Computed values

Task: estimate the r²SCAN result for Cu2CdGeSe4 (Pmn21).
Answer: n(Cu 3d) per atom summed over filled states 9.8, centre of gravity of the occupied Cu 3d states with respect to the top of the valence band -1.92 eV, n(Cd 4d) per atom summed over filled states 10, centre of gravity of the occupied Cd 4d states with respect to the top of the valence band -9.04 eV, n(Ge 4s) per atom summed over filled states 1.4 and centre of gravity of the occupied Ge 4s states with respect to the top of the valence band -10.18 eV

Task: estimate the r²SCAN result for La2Mg4CuAu (Amm2, no. 38).
Answer: Vzz at the Cu nucleus 5.92 ×10²¹ V/m², Cu-site field-gradient asymmetry parameter 0.02, magnitude of e²qQ/h at the Cu site 31.5 MHz and highest Cu NQR frequency 15.7 MHz

Task: estimate the r²SCAN result for the 193Ir Mössbauer spectrum of La6IrSn2 (P-62m, no. 189).
Answer: isomer shift (IS) at the Ir site relative to Ir metal 2.28 mm/s

Q: What does r²SCAN give for Sr5PdAg2 (Pbam, no. 55)?
A: The shortest Sr–Pd bond length is 3.03 Å and the shortest Sr–Ag bond length is 3.34 Å.